Computed values

clean Mo(110), reaction MoO2Cl2 → MoO2Cl* + Cl* at a full inhibitor layer of (dimethylamino)trimethylsilane (bound by SiMe3(NMe2) → SiC5H14N* + ½ H2; 2.0 per nm²), 1.54 nm² cell, gas at 10 Pa by transition-state theory on r²SCAN+rVV10 (remark: not checked against measurements; an upper limit; the inhibitors move aside, over an unknown barrier; with estimated vibrations) → log10 of the reactive sticking probability at 400 °C 0.0
amorphous Si3N4, surface groups: 4.3 NH2/nm² + 4.3 NH/nm², reaction N-H* + MoCl5 → N-MoCl4* + HCl at a full inhibitor layer of dichlorodimethylsilane (bound by SiMe2Cl2 + H* → SiC2H6Cl* + HCl; 2.6 per nm²), 1.16 nm² cell, gas at 10 Pa by transition-state theory on optB88-vdW//r²SCAN+rVV10 (remark: not checked against measurements; from a constrained structure, not a true saddle; its edge-sharing tetrahedra may be unusually reactive; one patch of a glass that a learned potential made; the slab has a lower form; with estimated vibrations) → log10 of the reactive sticking probability at 400 °C -8.7
clean W(110), reaction Mo(C6H6)2 → C12H11Mo* + H* (by C-H scission) at a full inhibitor layer of (dimethylamino)trimethylsilane (bound by SiMe3(NMe2) → SiC5H14N* + ½ H2; 2.0 per nm²), less one molecule per cell,, 1.48 nm² cell, gas at 10 Pa by transition-state theory on optB88-vdW//r²SCAN+rVV10 (remark: not checked against measurements; a structure isn't fully relaxed; with estimated vibrations) → log10 of the reactive sticking probability at 250 °C 0.0
clean (100)-oriented TiN surface, reaction RuO4 → RuO3* + O* at a full inhibitor layer of benzenethiol (bound by PhSH → C6H5S* + ½ H2; 2.8 per nm²), less one molecule per cell,, 1.78 nm² cell, gas at 10 Pa by transition-state theory on rev-vdW-DF2//r²SCAN+rVV10 (remark: not checked against measurements; from a constrained structure, not a true saddle; the inhibitors move aside, over an unknown barrier; with estimated vibrations) → log10 of the reactive sticking probability at 250 °C 0.0